Calculated properties

Sr2Ag5Zn12 (#166) by DFT-r2SCAN -> ħω_p 4.58 eV, root-mean-square Fermi velocity 5.87 ×10⁵ m/s, ρλ 15.5 ×10⁻¹⁶ Ω m², ħω_p,min 4.38 eV, ω_p,max 4.97 eV, ρλ product along the best axis 13.7 ×10⁻¹⁶ Ω m²
Hf4Ni3Cu (Pmm2) by DFT-r2SCAN -> ħω_p 3.05 eV, root-mean-square Fermi velocity 3.09 ×10⁵ m/s, ρλ 17.8 ×10⁻¹⁶ Ω m², ħω_p,min 2.51 eV, ω_p,max 3.80 eV, ρλ product along the best axis 12.0 ×10⁻¹⁶ Ω m²